First-principles data

When Nb4AuC2Sb [P-6m2, hexagonal] is calculated with r2SCAN, the bulk modulus is 187 GPa.
When La2RhIrAl4 [Amm2] is calculated with r2SCAN, the bulk modulus is 83 GPa.
We ran r2SCAN on SrHg2 [Imma] and found that its bulk modulus is 32 GPa.
We ran r2SCAN+rVV10 on C16H8Cl2N2O2S2 [P-1, triclinic] and found that its bulk modulus is 18 GPa.
When Pd2TeSe6 [P-31m] is calculated with r2SCAN+rVV10, the bulk modulus is 64 GPa.
When TaRu3 [Imm2, orthorhombic] is calculated with r2SCAN, the bulk modulus is 297 GPa.
When BaZn2F6 [C2/m] is calculated with r2SCAN, the bulk modulus is 56 GPa.
We ran r2SCAN on Fe3Co4 [R-3m, rhombohedral] and found that its bulk modulus is 200 GPa.
We ran r2SCAN+rVV10 on C10H8Cl2Fe [C2/c, monoclinic] and found that its bulk modulus is 14 GPa.
When Ti6TaBi [Amm2, orthorhombic] is calculated with r2SCAN, the bulk modulus is 111 GPa.
When NiPdSi2 [P2_1/m, monoclinic] is calculated with r2SCAN, the bulk modulus is 172 GPa.
When Cu2BS3 [Cmc2_1, orthorhombic] is calculated with r2SCAN, the bulk modulus is 104 GPa.